[r2SCAN] HfTiAu (P4/nmm): sizes of spin moments (with spin-orbit coupling, Ti) = 0.33 μB
[r2SCAN+rVV10] dicesium neptunyl tetrachloride (Cs2NpO2Cl4) (#12): sizes of spin moments (with spin-orbit coupling, Np) = 0.75 μB, net spin moment (with spin-orbit coupling) = 0.93 μB per formula unit
[r2SCAN] Mg14NbBi (P-6m2): sizes of spin moments (with spin-orbit coupling, Nb) = 1.27 μB
[r2SCAN+U] Mn2V3SbP6O24 (#1): sizes of spin moments (with spin-orbit coupling, Mn) = 4.31 μB, sizes of spin moments (with spin-orbit coupling, V) = 1.51 μB, net spin moment (with spin-orbit coupling) = 2.00 μB per formula unit
[r2SCAN+rVV10] InCeRa3S6 (#167): sizes of spin moments (with spin-orbit coupling, Ce) = 0.98 μB
[r2SCAN] Ga2CrTa3C2 (#156): sizes of spin moments (with spin-orbit coupling, Cr) = 2.04 μB
[r2SCAN+rVV10] plutonium triiodide (PuI3) (#63): sizes of spin moments (with spin-orbit coupling, Pu) = 4.76 μB, net spin moment (with spin-orbit coupling) = 4.86 μB per formula unit
[r2SCAN] Co6Hf3Si2 (#229): sizes of spin moments (with spin-orbit coupling, Hf) = 0.15 μB, sizes of spin moments (with spin-orbit coupling, Co) = 0.98 μB, net spin moment (with spin-orbit coupling) = 4.53 μB per formula unit
[r2SCAN] Hf3FeGa3Ge2 (P-62m): sizes of spin moments (with spin-orbit coupling, Fe) = 1.21 μB
[r2SCAN] Pt2VTa (#65): sizes of spin moments (with spin-orbit coupling, V) = 1.60 μB
[r2SCAN+rVV10] Hf3CrTe8 (#166): sizes of spin moments (with spin-orbit coupling, Cr) = 3.11 μB
[r2SCAN+U] MoSnInO6 (#102): sizes of spin moments (with spin-orbit coupling, Mo) = 0.56 μB
[r2SCAN] OsNa4N3 (#9): sizes of spin moments (with spin-orbit coupling, Os) = 0.25 μB
[r2SCAN+U+rVV10] Cr3TeI7 (P3m1): sizes of spin moments (with spin-orbit coupling, Cr) = 3.29 μB, sizes of spin moments (with spin-orbit coupling, Te) = 0.33 μB, net spin moment (with spin-orbit coupling) = 9.07 μB per formula unit
[r2SCAN+U+rVV10] VTl3Na3Cl8 (#166): sizes of spin moments (with spin-orbit coupling, V) = 2.53 μB, net spin moment (with spin-orbit coupling) = 3.00 μB per formula unit
[r2SCAN+U+rVV10] MoTl2I2Cl4 (#12): sizes of spin moments (with spin-orbit coupling, Mo) = 1.43 μB
[r2SCAN] Ga2MnHf2 (#12): sizes of spin moments (with spin-orbit coupling, Hf) = 0.13 μB, sizes of spin moments (with spin-orbit coupling, Mn) = 3.34 μB
[r2SCAN] Hf2TiPd2Cu2As4 (Pm): sizes of spin moments (with spin-orbit coupling, Ti) = 0.40 μB
[r2SCAN+U] NpCaK2F8 (#119): sizes of spin moments (with spin-orbit coupling, Np) = 2.53 μB, net spin moment (with spin-orbit coupling) = 2.88 μB per formula unit
[r2SCAN+rVV10] Cr2MnTl2Te6 (#12): sizes of spin moments (with spin-orbit coupling, Mn) = 3.93 μB, sizes of spin moments (with spin-orbit coupling, Cr) = 3.18 μB, sizes of spin moments (with spin-orbit coupling, Te) = 0.16 μB, net spin moment (with spin-orbit coupling) = 9.46 μB per formula unit
[r2SCAN+rVV10] GdNa3I3Br3 (#146): sizes of spin moments (with spin-orbit coupling, Gd) = 6.95 μB, net spin moment (with spin-orbit coupling) = 6.98 μB per formula unit
[r2SCAN+rVV10] Bi3CmS6 (#11): sizes of spin moments (with spin-orbit coupling, Cm) = 6.57 μB
[r2SCAN] Ga3AmB4O12 (#5): sizes of spin moments (with spin-orbit coupling, Am) = 5.28 μB, net spin moment (with spin-orbit coupling) = 5.83 μB per formula unit
[r2SCAN] Pt7Eu3B2 (#166): sizes of spin moments (with spin-orbit coupling, Eu) = 6.74 μB, net spin moment (with spin-orbit coupling) = 20.64 μB per formula unit
[r2SCAN] AmAl4Gd3O12 (#6): sizes of spin moments (with spin-orbit coupling, Gd) = 6.84 μB, sizes of spin moments (with spin-orbit coupling, Am) = 5.26 μB, net spin moment (with spin-orbit coupling) = 1.14 μB per formula unit
[r2SCAN] Pt4CsO8 (#166): sizes of spin moments (with spin-orbit coupling, Pt) = 0.13 μB, net spin moment (with spin-orbit coupling) = 0.98 μB per formula unit
[r2SCAN+U] TaMnCa2O6 (#11): sizes of spin moments (with spin-orbit coupling, Mn) = 3.39 μB
[r2SCAN] NpCrOS2 (#12): sizes of spin moments (with spin-orbit coupling, Np) = 3.12 μB, net spin moment (with spin-orbit coupling) = 3.87 μB per formula unit
[r2SCAN+U+rVV10] MnSrKI5 (#15): sizes of spin moments (with spin-orbit coupling, Mn) = 4.52 μB
[r2SCAN] monoclinic potassium gadolinium tungstate: sizes of spin moments (with spin-orbit coupling, Gd) = 6.84 μB
[r2SCAN+U] PuAcCaO6 (#163): sizes of spin moments (with spin-orbit coupling, Pu) = 1.14 μB
[r2SCAN+U+rVV10] Mn2I3Br (P3m1): sizes of spin moments (with spin-orbit coupling, Mn) = 4.60 μB